Computed values

## cubic trimolybdenum silicide (#223), interstitial ruthenium (Ru_{i}) diffusion
PBEsol on r²SCAN geometries results
remark: not checked against measurements
migration barrier (in all three dimensions): 1.57 eV
solution energy at the highest saddle (against bulk Ru): 7.58 eV

## tetragonal Nb4N3 (niobium nitride) (#139), scandium diffusion via vacancies, Nb-site substitutional–vacancy pair, vacancy also on the Nb site
PBEsol on r²SCAN geometries results
remark: not checked against measurements; activation energies built on it missed their lab check
migration barrier (within the (001) plane): 3.77 eV
upper bound on the migration barrier (in all three dimensions): 4.61 eV
top of the highest hop in which the guest moves (above the lowest guest-vacancy pair): 3.77 eV